Calculated properties

| Formula | Symmetry | Case | Theory | Principal ¹⁴N hyperfine value (smallest in size) [MHz] | Principal ¹⁴N hyperfine value (middle in size) [MHz] | Principal ¹⁴N hyperfine value (largest in size) [MHz] | Core-polarization part of the isotropic ¹⁴N hyperfine coupling [MHz] |
|---|---|---|---|---|---|---|---|
| wurtzite AlN | P63mc | Co-on-Al substitution, charge +1, spin 5/2, about C3v symmetry, nucleus: N with 4 Al at 1.89 Å, 4.74 Å from the atom with the most spin, mean of 9 alike | HSE | 0.08 | 0.08 | 0.68 | -0.14 |
| h-BN | P63/mmc | B on N's site next to Be on B's site, at the measured lattice, charge 0, spin 1/2, about Cs symmetry, nucleus: N with 3 B at 1.49 Å and 1 Be at 1.92 Å, 3.6 Å from the atom with the most spin | HSE | 1.80 | 1.82 | 3.46 | -0.39 |
| beta-N4Si3 | - | Tc-on-Si substitution, charge 0, spin 1/2, about Cs symmetry, nucleus: N with 2 Si at 1.71 Å and 1 Tc at 2.02 Å, 2.02 Å from the atom with the most spin | HSE | -3.68 | -5.79 | -6.74 | -0.16 |
| wurtzite GaN | P63mc | In–vacancy defect pair (In_Ga–V_Ga), charge -1, spin 1, about Cs symmetry, nucleus: N with 2 Ga at 1.85 Å and 1 In at 2.04 Å, 3.3 Å from the atom with the most spin | HSE | 5.21 | 5.69 | 12.8 | -2.61 |